Calculated properties

Q: What does MACE-MPA-0 (machine-learned potential) give for a neutral vacant Sc site (Va_Sc) in ordered ScSe0.5S0.5 (space group #194) (32-atom host supercell, chemical potentials taken from the elemental phases)?
A: The defect formation enthalpy ΔH_f is 1.2 eV.

Q: What does DFT (r2SCAN) give for a neutral vacant O site (Va_O) (next to 1 Fe) in Ba3FeO4 (space group #167) (32-atom host supercell, chemical potentials taken from the elemental phases)?
A: The defect formation enthalpy ΔH_f is 5.5 eV.

Q: What does WC give for a neutral Se-on-Te antisite (site 2 of 3) in Hg6SeTe5 (space group P2) (24-atom cell, from the pure elements) (remark: doubtful: it includes the strain energy of another functional's geometry)?
A: The defect formation enthalpy ΔH_f is 0.1 eV.

Q: What does PET-OMat-S (machine-learned potential) give for neutral Se on the Te site (Se_Te) (site 1 of 2) in Ge6S3SeTe2 (space group #1) (24-atom host supercell, chemical potentials taken from the elemental phases) (remark: doubtful)?
A: The defect formation enthalpy ΔH_f is -0.3 eV.

Q: What does SevenNet-l3i5 (machine-learned potential) give for a neutral Te-on-S antisite in InGaSTe (space group P-6m2) (32-atom cell, from the pure elements) (remark: doubtful: it includes the strain energy of another functional's geometry)?
A: The defect formation enthalpy ΔH_f is 0.3 eV.

Q: What does DFT (LDA) give for a neutral Cs vacancy in CsNa2CuO2 (space group I4/mmm) (30-atom cell, from the pure elements) (remark: doubtful: it includes the strain energy of another functional's geometry)?
A: The defect formation enthalpy ΔH_f is 1.9 eV.

Q: What does rSCAN give for a neutral vacant La site (Va_La) (site 5 of 5) in MgLa14Bi (space group #123) (32-atom host supercell, chemical potentials taken from the elemental phases) (remark: doubtful: it includes the strain energy of another functional's geometry)?
A: The defect formation enthalpy ΔH_f is 1.1 eV.

Q: What does hybrid DFT (HSE06) give for neutral Sc on the Mg site (Sc_Mg) (site 1 of 2) in Mg3ScPt12 (space group #123) (32-atom host supercell, chemical potentials taken from the elemental phases) (remark: doubtful: it includes the strain energy of another functional's geometry)?
A: The defect formation enthalpy ΔH_f is -2.2 eV.

Q: What does rVV10 give for a neutral vacant S site (Va_S) (site 1 of 3) in NbW3S6Se2 (space group #187) (36-atom host supercell, chemical potentials taken from the elemental phases)?
A: The defect formation enthalpy ΔH_f is 3.5 eV.

Q: What does PET-OMat-S (machine-learned potential) give for a neutral vacant Co site (Va_Co) (site 2 of 5) in IrCo14Pt (space group #123) (32-atom host supercell, chemical potentials taken from the elemental phases)?
A: The defect formation enthalpy ΔH_f is 1.9 eV.

Q: What does DFT-PBEsol give for neutral Ge on the Si site (Ge_Si) (site 1 of 4) in ordered Ge0.125Si0.875 (space group #115) (64-atom supercell, Ge-rich conditions)?
A: The defect formation enthalpy ΔH_f is 0.0 eV.

Q: What does HSE06+D3(BJ) give for a neutral native Ta interstitial (Ta_i) in Hf2Ta2Se7Te (space group #6) (24-atom host supercell, chemical potentials taken from the elemental phases) (remark: doubtful: it includes the strain energy of another functional's geometry)?
A: The defect formation enthalpy ΔH_f is -0.5 eV.

Q: What does DFT-PBEsol give for a neutral Sn-on-Te antisite (next to 2 Ba and 4 Sn) in BaSn2Te3 (space group Pmc21) (24-atom cell, from the pure elements)?
A: The defect formation enthalpy ΔH_f is 1.9 eV.

Task: estimate the hybrid DFT (HSE06) result for a neutral vacant Zn site (Va_Zn) in Cu3Zn (space group #12) (32-atom supercell, Zn-rich conditions) (remark: doubtful: it includes the strain energy of another functional's geometry).
Answer: defect formation enthalpy ΔH_f 1.3 eV

Q: What does DFT (r2SCAN) give for a neutral vacant O site (Va_O) (site 3 of 6) in Na4NiTeO6 (space group #2) (48-atom host supercell, chemical potentials taken from the elemental phases)?
A: The defect formation enthalpy ΔH_f is 3.4 eV.

Q: What does LAK give for a neutral vacant Pt site (Va_Pt) in TiCoPtAl (space group #119) (32-atom host supercell, chemical potentials taken from the elemental phases) (remark: doubtful: it includes the strain energy of another functional's geometry)?
A: The defect formation enthalpy ΔH_f is 2.9 eV.

Q: What does DFT-PBEsol give for a neutral N vacancy (4-fold site) in Hf4N5 (space group I4/m) (36-atom cell, N-rich)?
A: The defect formation enthalpy ΔH_f is 3.2 eV.

Task: estimate the SevenNet-l3i5+D3(BJ) (machine-learned potential) result for neutral In on the P site (In_P) in In5GaP4Sb2 (space group #21) (24-atom host supercell, chemical potentials taken from the elemental phases).
Answer: defect formation enthalpy ΔH_f 1.5 eV

Task: estimate the DFT (r2SCAN) result for a neutral Zr vacancy in ZrTa2Nb3 (space group P4/mmm) (24-atom cell, from the pure elements).
Answer: defect formation enthalpy ΔH_f 3.1 eV

Q: What does hybrid DFT (HSE06) give for neutral Ag on the Sn site (Ag_Sn) in BaAgSn (space group #129) (24-atom host supercell, chemical potentials taken from the elemental phases) (remark: doubtful: it includes the strain energy of another functional's geometry)?
A: The defect formation enthalpy ΔH_f is 0.6 eV.

Task: estimate the r2SCAN+rVV10 result for neutral W on the Mo site (W_Mo) in WMoRu5Co (space group #38) (32-atom host supercell, chemical potentials taken from the elemental phases).
Answer: defect formation enthalpy ΔH_f 0.0 eV

Q: What does r2SCAN+D3(BJ) give for a neutral native Cl interstitial (Cl_i) in RhTe6Cl3 (space group #167) (40-atom host supercell, chemical potentials taken from the elemental phases)?
A: The defect formation enthalpy ΔH_f is 0.1 eV.

Task: estimate the DFT-PBEsol result for a neutral vacant Al site (Va_Al) in RhCoZnAl (space group #216) (32-atom host supercell, chemical potentials taken from the elemental phases).
Answer: defect formation enthalpy ΔH_f 4.3 eV

Q: What does r2SCAN+SOC give for neutral Ru on the Ga site (Ru_Ga) in ZrRuPdGa (space group #119) (32-atom host supercell, chemical potentials taken from the elemental phases)?
A: The defect formation enthalpy ΔH_f is 1.8 eV.

Task: estimate the DFT (r2SCAN) result for a neutral In-on-Al antisite (next to 4 P) in In5Al2P4Sb3 (space group Cm) (42-atom cell, from the pure elements).
Answer: defect formation enthalpy ΔH_f 0.2 eV

Task: estimate the revTPSS result for neutral interstitial Xe (Xe_i) in Zr2S3 (space group #163) (40-atom supercell, S-rich conditions) (remark: doubtful: it includes the strain energy of another functional's geometry).
Answer: defect formation enthalpy ΔH_f 5.4 eV

Task: estimate the r2SCAN+rVV10 result for neutral Mo on the Te site (Mo_Te) (next to 3 Mo) in WMo3S4Te4 (space group #25) (24-atom host supercell, chemical potentials taken from the elemental phases).
Answer: defect formation enthalpy ΔH_f 4.4 eV

Task: estimate the WC result for a neutral vacant Cl site (Va_Cl) in K3ScCl6 (space group #148) (30-atom host supercell, chemical potentials taken from the elemental phases) (remark: doubtful: it includes the strain energy of another functional's geometry).
Answer: defect formation enthalpy ΔH_f 3.9 eV

Task: estimate the PET-MAD-S 1.6 (machine-learned potential) result for a neutral N vacancy in TaWN (space group P3m1) (27-atom cell, from the pure elements).
Answer: defect formation enthalpy ΔH_f 1.3 eV

Task: estimate the hybrid DFT (HSE06) result for neutral P on the Sb site (P_Sb) (site 2 of 5) in In3Al3PSb5 (space group #156) (36-atom host supercell, chemical potentials taken from the elemental phases) (remark: doubtful: it includes the strain energy of another functional's geometry).
Answer: defect formation enthalpy ΔH_f -0.1 eV

Q: What does DFT (r2SCAN) give for a neutral vacant Mo site (Va_Mo) (site 3 of 5) in TaMo7N8 (space group #8) (32-atom host supercell, chemical potentials taken from the elemental phases) (remark: doubtful: it includes the strain energy of another functional's geometry)?
A: The defect formation enthalpy ΔH_f is 0.9 eV.

Q: What does DFT (r2SCAN) give for neutral Si on the Ni site (Si_Ni) (next to 5 Si and 3 V) in VNi2Si3 (space group #160) (24-atom host supercell, chemical potentials taken from the elemental phases)?
A: The defect formation enthalpy ΔH_f is 2.0 eV.